Simulation summary

Task: estimate the HSE06-D3(BJ)//r2SCAN+rVV10 result for the ligand transfer F* + Al(CH3)3 → CH3* + AlF(CH3)2, which hands CH3 to a top Zr atom (originally bonded to 6 F; already with 1 CH3 in place of as many F) on (100) crystal plane of beta-phase ZrF4, as a surface (in-plane supercell area: 1.54 nm2) (remark: not checked against measurements; the product has a lower form).
Answer: reaction energy ΔE = E(separated products) − E(separated reactants) 0.83 eV and energy change on desorption of the gaseous product 1.44 eV

Q: What does HISS + one-dimensional multiphonon theory with HSE06 coupling give for carbon replacing oxygen in rock-salt magnesium oxide (spin magnetic moments of 1 and 0 μB in charge states -1 and -2, respectively) (remark: other routes probably dominate; depends on where the coupling is taken; such values missed their lab check badly, and real capture can be far faster)?
A: The electron capture cross-section σn at room temperature via direct multiphonon emission, defect charge q = -1 before capture is 4.5e-24 cm².

Q: What does transition-state theory on r2SCAN+rVV10 give for the reaction O-WF5* + MeOH → O-WF4(OMe)* + HF (co-reactant's ligand exchange; following O-H* + WF6 → O-WF5* + HF; the grafted W is bonded to one O of the surface) on (101)-oriented alpha-cristobalite SiO2 with a silanol number of 4.9 OH/nm2 (all single silanols) (computational cell spanning 1.63 nm^2) (remark: this method missed its lab check on barriers)?
A: The log10 surface reaction rate constant (s⁻¹, from the adsorbed state, 300 °C) is 3.8 and the log10 surface reaction rate constant (s⁻¹, from the adsorbed state, 400 °C) is 4.7.

Q: What does RPBE on r2SCAN geometries give for Os on Al's site in Ru2Al3 [I4/mmm] (the lowest of the inequivalent sites) (remark: not checked against measurements)?
A: The dissolution energy of Os with elemental bulk Os and Al as reference states is 2.46 eV.

Q: What does RPBE//r2SCAN+rVV10 give for the etch step XeF2(g) → F (on 3 Ta) + XeF (near the surface, with no covalent bond to it) (XeF2 breaking its Xe-F bond) on clean Ta-terminated θ-TaN(0001) (in-plane supercell area: 0.89 nm2) (remark: not checked against measurements; its electronic state is in doubt; the surface is metastable, as it has a lower form)?
A: The reaction energy from the separated reactants to the product is -3.60 eV.

Q: What does r2SCAN give for Zr on Y's site next to a vacancy of O in cubic Y2O3 [Ia-3] (in its lowest form at each charge) (remark: the supercell may bias an open shell's anisotropy; not checked against measurements)?
A: The minimum principal component of the elastic dipole tensor for q = 0 (positive = expansive) is -4.7 eV, the P2 (q = 0), elastic dipole tensor eigenvalue with P1 ≤ P2 ≤ P3 (positive for expansion) is -2.5 eV and the largest eigenvalue of the defect force-dipole tensor at charge 0 (positive when the defect expands the lattice) is -1.1 eV.

Q: What does r2SCAN+rVV10 give for the reaction Ge-Ge + HF → Ge-F + H-Ge of one molecule with one Ge-Ge bond in non-crystalline GeSe (at one 2.62 Å bond picked for a low transition state, with the attacked Ge bonded to 2 Se and 2 Ge, and the leaving Ge to 1 Se and 2 Ge at angles of 81° and 101° to the bond, at the transition state) (remark: a learned potential made the glass; other bonds change too)?
A: The Bader atomic charge Q of the attacked germanium centre is 0.66 e, the partial charge (Bader) on the leaving Ge is 0.43 e, the Bader charge of the fluorine from the molecule is -0.74 e and the transferred-H Bader charge is 0.20 e.

Task: estimate the HSE06-D3(BJ)//r2SCAN+rVV10 result for the reaction Zr(NMe2)4* → Zr(NMe2)4(g) at the added Zr atom (originally bonded to 6 F) on β-phase ZrF4(100) with a single added ZrF4 unit (in-plane supercell area: 1.54 nm2) (remark: not checked against measurements; a state may be metastable).
Answer: etch product desorption energy 2.65 eV

Task: estimate the ωB97X-D3(BJ) result for the oxidative addition RhCl3(g) + HF(g) → RhHCl3F(g) (remark: a ground state's spin is unsure).
Answer: Hirshfeld charge of Rh in the first reactant 0.47 e

Task: estimate the RPBE on r2SCAN geometries result for substitutional Y on the Pd site in amorphous Pd80Si20 (avg. over sites) (remark: not checked against measurements; a learned potential made the glass; only 1 site gave a value; sites were chosen for an easy hop of the host's atom).
Answer: binding energy to a neighboring Pd vacancy (positive = attractive) 0.54 eV

Q: What does rev-vdW-DF2 give for an ordered monolayer of the alcohol C4H10O (R-OH → RO* + H*, R = butyl, H* on a surface anion) on bare GaN(10-10) (4.06 molecules per nm², 2 per cell) (remark: not checked against measurements)?
A: The SAM formation energy per molecule vs the unfunctionalized surface and gas-phase precursor (negative if exothermic) is -2.68 eV and the ΔE_rxn per unit area (vs uncoated surface + gas, negative if exothermic) is -10.9 eV/nm².

Q: What does a mean-field microkinetic model on RPBE//rev-vdW-DF2 (worse than guessing on published processes) give for Rh-on-Rh(211) thermal ALD with cyclopentadienyl(butadiene)rhodium dosed first, O3 second and H2 third (doses: 10 Pa for 2 s then 100 Pa for 10 s then 100 Pa for 10 s, with 5 s purges) (remark: this model missed its lab check; every site acts as a step edge in the model; the precursor already loosens a ligand as it lands; the model has no sink for the precursor's carbon, so any that stays limits growth; no sign that the precursor is stable; saturation is unsure, as dense layers rebuild the surface; the window has gaps; near this end, the outcome rests on a by-product's vapour pressure, which is very unsure; near this end, etching may be this functional's error)?
A: The upper temperature limit of the ALD window (scanned from 50 to 400 °C) is 375 °C.